At the PET-OMat-S (machine-learned potential) level, PdPt₄Ru (P4/mmm) (remark: without LO-TO splitting) shows a highest zone-center phonon frequency of 211 cm⁻¹. According to MACE-MPA-0 (machine-learned potential), a neutral missing iridium atom (V_Ir) in pyrochlore Ir₂Gd₂O₇ (44-atom supercell, referenced to the pure elements) has a formation energy of 3.3 eV. According to BLYP, Nb₃TaO₁₀ (Pm) has a calculated band gap of 2.4 eV. According to LDA, a neutral zinc antisite on the rhodium site (Zn_Rh) in Zn₅Cu₂Rh (C2/m) (supercell of 32 atoms) has a density of states within about 0.4 eV of the Fermi level of 0.281 states/eV per atom. At the LDA level, a two-dimensional crystal of Ge₄SSe₃ (P2₁/m) (layer count 2) shows a mean electron effective mass of 0.18 electron masses. At the PBEsol+DMFT level, the CuV₄Te₈ (001) surface (F4̄3m) (10.7 Å thick) shows a largest lasting moment of a d shell in the paramagnet of 1.897 μB and a largest instantaneous moment of a d shell of 2.499 μB. According to HSE06+D3(BJ), a two-dimensional crystal of Nb₂PtS₄Se₂ (C2/m) (1L) has a density of states within about 0.2 eV of the Fermi level of 0.127 states/eV per atom. According to r2SCAN, a (100) film of ScAuAg (about 9 Å thick, with Cu for the outermost Ag) has a density of states within about 0.2 eV of the Fermi level of 0.508 states/eV per atom. According to HSE06, a (110) film of Y2ZnIn (about 8 Å thick, with Al for the outermost In) has a density of states within about 0.2 eV of the Fermi level of 0.582 states/eV per atom. At the r2SCAN+D3(BJ) level, InGa5Se5S (Cm) shows a volume of 25 Å³ per atom. At the MACE-MPA-0+D3(BJ) (machine-learned potential) level, CuLa₃O₆ (P2/m) shows a shear modulus (Hill average) of 47.99 GPa, a Young's modulus (Hill average) of 127.6 GPa, a Poisson's ratio (Hill average) of 0.330, a longitudinal speed of sound in a polycrystal of 5.427 km/s, a transverse speed of sound in a polycrystal of 2.734 km/s and an elastic Debye temperature of 370.9 K. At the HSE06 level, a lithium-on-germanium substitution (Li_Ge) in rutile GeO₂ (1 out of 8) (remark: doubtful: it includes the strain energy of another functional's geometry) shows a substitution energy of 7.6 eV.